At the PBEsol+DMFT level, neutral H_i in Ba4 Mn1 O8 Ta1 (space group Cmmm) (28 atoms/cell) shows a largest screened d-shell local moment in the paramagnetic phase of 4.778 μB and a max. instantaneous d moment of 4.801 μB.